MoPAs [Cmc21], uniaxial strain ∥ [100]: +2.4% by GGA-PBE => density of states within about 0.2 eV of the Fermi energy 0.204 states/eV per atom, strain energy per atom 6.139 meV per atom, uniaxial stress (tension positive) 5.114 GPa
TiVMoN3 [P3m1], at 4.5 GPa by GGA-PBE => density of states within about 0.2 eV of the Fermi energy 0.523 states/eV per atom
ordered Ta0.4Nb0.6P [Amm2] by WC => density of states within about 0.2 eV of the Fermi energy 0.199 states/eV per atom
Ta2TiVC4 [P2/m] by rev-vdW-DF2 => density of states within about 0.2 eV of the Fermi energy 0.404 states/eV per atom
alpha-zirconium [P63/mmc] by GGA-PBEsol => density of states within about 0.2 eV of the Fermi energy 1.022 states/eV per atom, ⟨v_F⟩ 3.340 10⁵ m/s
Hf2VCN2 [Imm2], -4.5% biaxial strain in the (010) plane, other dimensions held by GGA-PBEsol (remark: not the ground state; doubtful) => density of states within about 0.2 eV of the Fermi energy 0.446 states/eV per atom, strain energy per atom 110.8 meV per atom, average in-plane normal stress (+ tensile, − compressive) -41.50 GPa
Ga2NAs [R3m] by PBE+D2 => density of states within about 0.2 eV of the Fermi energy 0.136 states/eV per atom
NiAsS3 [C2/m] by r2SCAN+rVV10 => density of states within about 0.2 eV of the Fermi energy 0.445 states/eV per atom